We ran r²SCAN on an In atom (neighbours O at 2.08, 2.13, 2.14, 2.14 and 2.16 Å; nearest metal Ga at 3.12 Å; 4.3 Å from the defect) at an O vacancy (charge +1; the missing O was bonded to 1 In and 2 Ga; nearest metals Ga at 1.6 Å, Ga at 2.0 Å, In at 2.5 Å, Zn at 3.4 Å and Zn at 3.5 Å) in amorphous In-Ga-Zn oxide (In:Ga:Zn = 2:1:2) (remark: a learned potential made the glass; the structure isn't a minimum in HSE06; it may ionize in a larger cell; this form is never the stable one in HSE06) and found that its local s spin magnetization inside the PAW sphere is 0.003 electrons, its p-orbital spin population in the atom's PAW sphere is 0.001 electrons and its net spin of d character in the atom's projector augmented-wave sphere is 0.000 electrons. When an Al dopant on a Si site in α-quartz silicon(IV) oxide (charge 0, spin 1/2, about C1 symmetry, nucleus: O with 1 Si at 1.67 Å and 1 Al at 1.83 Å, with the most spin) is calculated with PBEsol on HSE06 geometries (remark: HSE06, which gave the structure, may spread the hole too far), the a_iso(¹⁷O) is -16.1 MHz, the electron–nuclear dipolar coupling constant T for ¹⁷O (A∥ = A_iso + 2T) is -67.4 MHz, the quadrupolar coupling constant χ of oxygen-17 is -5.82 MHz and the net unpaired spin inside the atomic Voronoi polyhedron is 0.450 electrons. When interstitial Ti in GaAl₇N₈ in Cm, No. 8 (ordered alloy) is calculated with DD-RSH-CAM (remark: a lower state may be missing; this method missed its lab check), the maximum stable charge state is 4 e and the lowest value of q among the stable charge states is -2 e. We ran PBE0-D3(BJ)//ωB97X-D3(BJ) on the gas-phase dissociative ionization e⁻ + YCl3(OMe2) → YCl3⁺ + Me2O + 2 e⁻ (remark: not checked against measurements) and found that its minimum energy thermochemically required for the reaction at 0 K is 11.77 eV. When an SnS-type monolayer of GeSe (at -2% biaxial strain, relaxed from a polar start) is calculated with DFT-LDA (remark: not checked against measurements), the armchair component of the 2D stress (tension taken as positive) is -1.52 N/m and the 2D stress in the zigzag direction (tensile positive) is -2.02 N/m. When the band of the symmetric N-H stretch of weakly hydrogen-bonded NH2 bonded to Si (5 modes per cell) at the reacting site before the step N-H* + Hf(NMe2)4 → N-Hf(NMe2)3* + HNMe2 on β-Si₃N₄(0001) (NH₂: 6.0 nm⁻², NH: 6.0 nm⁻²) (computational cell 1.5 nm² in area) is calculated with r2SCAN+rVV10 (remark: such values missed their lab check in r2SCAN+rVV10; rough for a hydrogen-bonded group), the anharmonic frequency (Morse estimate) is 3340 cm⁻¹. When an O vacancy near the interface of monoclinic HfO2(001) on amorphous SiO2 (2.2 Å into the amorphous SiO2 from interface 1, total charge +1, reaction: among the atoms of Si-H-Si, a step that breaks Hf-O, Hf-O, Si-O, Si-O and Si-H and forms Si-Si and O-H) is calculated with HISS + transition-state theory with a kT/h prefactor (remark: one path at one site in one model; a more direct path may be much lower; may include a change elsewhere in the stack; not checked against measurements), the base-10 logarithm of the zero-point-corrected forward rate in s⁻¹ at 125 °C is -34.6 and the base-10 logarithm of the zero-point-corrected forward rate in s⁻¹ at 400 °C is -15.0. We ran r2SCAN-D4/SMD//B3LYP-D4 with no outer waters and a literature proton hydration energy on the aqueous half-reaction [CoF4(H2O)2]⁻ + e⁻ ⇌ [CoF4]²⁻ + 2 H2O (remark: the same calculation in ωB97M-V/SMD missed its lab check; the method's mean absolute error on like measurements is 0.26 V) and found that its standard reduction potential on the SHE scale is 0.50 V. When a Se dopant on an O site in monoclinic hafnium(IV) oxide in P2₁/c, No. 14 (O site type: 3 × Hf at mean 2.08 Å, spin polarization 0 μB at q = 0 and 1 μB at q = -1) is calculated with DD-r2SCAN + one-dimensional multiphonon theory with HSE06 coupling (remark: from an extrapolated curve; near or past the s-wave limit, so it only shows fast capture; such values missed their lab check badly, and real capture can be far faster), the direct multiphonon electron capture cross-section at room temperature, charge state 0 is 1.1e-13 cm². We ran r2SCAN-D4//ωB97X-D3(BJ) on the gas-phase ion-pair formation e⁻ + YMe3 → YMe2⁺ + CH3⁻ + e⁻ (remark: not checked against measurements) and found that its minimum energy thermochemically required for the reaction at 0 K is 8.41 eV. We ran ωB97M-V//ωB97X-D3(BJ) on the gas-phase ion-pair formation e⁻ + CoF(OH) → CoF⁺ + OH⁻ + e⁻ (remark: not checked against measurements) and found that its minimum energy thermochemically required for the reaction at 0 K is 11.22 eV. We ran r2SCAN+rVV10 on tetrakis(dimethylamido)zirconium adsorbed on clean Cu(111) surface (0.88 nm² of surface per supercell) (remark: crowded by its periodic images) and found that its closest approach of the molecule's N to any surface Cu atom is 2.04 angstrom, its closest approach of the molecule's Zr to any surface Cu atom is 2.91 angstrom, its maximum Zr-N bond strain in the molecule on adsorption is 12 % and its Q_Bader(adsorbate) is 0.05 e. When an Al atom (in C4H10Al; bonded to 2 C, and to Si of the surface) of the adsorbed product of the step Si-H* + AlEt3 → Si-AlEt2* + C2H6 on H/Si(100)-(2×1) (1 ML, one H per dimer atom) (adsorbed at an areal density of 0.85/nm²) is calculated with PBEsol ΔSCF on r2SCAN+rVV10 geometries (remark: its lab check passed, but had no case like this; its calibration, in a metal, may not carry over; the product may have lower forms), the binding energy E_b of the aluminum 2p3/2 level with respect to the vacuum level of the surface without adsorbates (calibrated to one measured line) is 77.81 eV. We ran RPBE//r2SCAN+rVV10 on an inhibitor layer of aniline (bound by aniline → C6H6N* + ½ H2) on clean Ru(0001) surface (1.57 nm² of surface per supercell) (remark: r2SCAN+rVV10 missed its lab check on layers' densities and losses) and found that its incremental reaction energy per molecule from 0 to 0.6 molecules per nm² is -0.50 eV, its incremental reaction energy per molecule from 0.6 to 1.3 molecules per nm² is -0.31 eV, its incremental reaction energy per molecule from 1.3 to 1.9 molecules per nm² is 0.09 eV and its incremental reaction energy per molecule from 1.9 to 2.5 molecules per nm² is 0.74 eV. We ran r²SCAN on a Ga atom (neighbours O at 1.84, 1.85, 1.88 and 1.95 Å; nearest metal Zn at 2.81 Å; 2.1 Å from the defect) at an O vacancy holding one H (charge 0; as H on metal; the missing O was bonded to 3 Ga; nearest metals Ga at 1.7 Å, Ga at 1.9 Å, Ga at 2.1 Å, Zn at 2.6 Å and Zn at 3.4 Å) in amorphous Ga-Zn-O with Ga:Zn = 1:2 (remark: a learned potential made the glass; it may ionize in a larger cell; this form is never the stable one in HSE06) and found that its local s spin magnetization inside the PAW sphere is 0.010 electrons, its p-orbital spin population in the atom's PAW sphere is 0.015 electrons and its net spin of d character in the atom's projector augmented-wave sphere is 0.009 electrons. We ran HSE06 + Boltzmann transport with a constant mean free path on Cs₅Hg₁₉ in I4/m, No. 87 (cell and coordinates from the r²SCAN meta-GGA) (remark: the same calculation in r2SCAN missed its lab check) and found that its apparent carrier concentration from the magnitude of the mean Hall coefficient at 295 K is 0.195 ×10²² cm⁻³ and its Hall mobility per nanometre of carrier mean free path (T = 295 K) is 6.85 cm² V⁻¹ s⁻¹. We ran HISS on W substituting for In close to the interface between amorphous Al₂O₃ and bixbyite In₂O₃(001) (3.7 Å away from interface 1, within the bixbyite In₂O₃) (remark: one site in one model; shallow levels aren't counted) and found that its net charge of the most stable defect state at E_F − E_V = 0 in bixbyite In₂O₃ is 3 e and its energetically favored defect charge for a Fermi energy at the bottom of the bixbyite In₂O₃ conduction band is 2 e. We ran harmonic transition-state theory on RPBE//rev-vdW-DF2 on the reaction Si2H6* → 2 SiH3* on Si-terminated C54-TiSi2(111) precovered with 4.4 CH3CH(CH3)O per nm² (slab area 1.36 × 10⁻¹⁴ cm² per cell) (remark: the layer has a lower arrangement that the search missed; the surface itself rearranges; counts from the reactant's rearranged layer; the top may be too high, as its layer is in a higher form than the reactant's; the search may have missed a lower arrangement of the layer; only an estimate, as no saddle converged) and found that its log₁₀ of the reaction probability per gas-surface collision at 300 °C, without blocking by the layer is -26.0. When Pca2₁ Hf₀.₅Zr₀.₅O₂ with 6.25% Sc on cation sites, compensated by vacancies on 1.56% of O sites ((111) thin film, in-plane biaxial strain -2%, one Hf₁₅Zr₁₅Sc₂O₆₃ quasirandom supercell, homogeneous ferroelectric switching with the path passing through the tetragonal polymorph) is calculated with r²SCAN (remark: not checked against measurements), the ferroelectric switching barrier is 35.9 meV per formula unit, the energy of the polarization-reversed state with respect to the starting state, for a fixed dopant arrangement is 4.4 meV per formula unit and the P_sp (half the switching charge along c) is 51.7 μC/cm2. We ran transition-state theory on rev-vdW-DF2//r2SCAN+rVV10 on the reaction [C4H10O3P]H* + Mo(NtBu)2(NMe2)2 → [C4H10O3P]Mo(NtBu)2(NMe2)* + HNMe2 (Mo(NtBu)2(NMe2)2 = bis(tert-butylimido)bis(dimethylamido)molybdenum) at a full inhibitor layer of butylphosphonic acid (bound by BuPO3H2 → PC4H10O3* + ½ H2; 5.4 per nm²) on bare W(110) (1.48 nm² cell, gas at 10 Pa) (remark: not checked against measurements; from a constrained structure, not a true saddle; the final products' energy is unknown; with estimated vibrations) and found that its common logarithm of the net per-site reaction rate in s⁻¹ at 150 °C, competition from other reactions ignored is -67.3, its common logarithm of the net per-site reaction rate in s⁻¹ at 250 °C, competition from other reactions ignored is -55.7 and its common logarithm of the net per-site reaction rate in s⁻¹ at 350 °C, competition from other reactions ignored is -47.8. We ran DD-r2SCAN on a Li dopant on a Ga site in β-gallium sesquioxide (4-fold O-coordinated Ga site, mean distance 1.84 Å, total magnetic moment 1 μB for q = -1 and 0 μB for q = -2, metastable configuration for q = -2) (remark: the host also self-traps holes; such barriers missed their lab check, and real ones can be far lower) and found that its Marcus hole-capture barrier, q = -2 is 0.25 eV. We ran r2SCAN+rVV10 on SiBr₄ on fluorinated α-Al₂O₃(0001) with 15.3 bridging F/nm² (undissociated, 0.73 molecules/nm²) and found that its nearest nonbonded approach of adsorbate Br to surface F is 3.35 angstrom and its largest Br-Si bond length change upon adsorption is -0.001 angstrom. We ran r²SCAN on the Σ7 (21-30) twin boundary in WC-type MoP (remark: not checked against measurements) and found that its grain boundary energy is 1.171 J m⁻² and its V_xs/A is 0.14 angstrom. When the transition state of the gas-phase reaction Si(CH3)2(N(CH3)2)2 + Si(NH2)(OSiH3)3 → Si(CH3)2(N(CH3)2)(NHSi(OSiH3)3) + HN(CH3)2 (singlet path; second reactant: a molecular model of an amino group on oxide; surface modeled: silicon oxynitride) is calculated with ωB97X-D3(BJ), the interatomic distance R(Si-N) of the cleaving bond is 1.92 angstrom, the Si-N Mayer bond order (breaking bond) is 0.71, the interatomic distance R(H-N) of the cleaving bond is 1.73 angstrom, the H-N Mayer bond order (breaking bond) is 0.13, the incipient Si–N bond distance is 2.42 angstrom and the Mayer bond order of the forming Si-N bond is 0.31.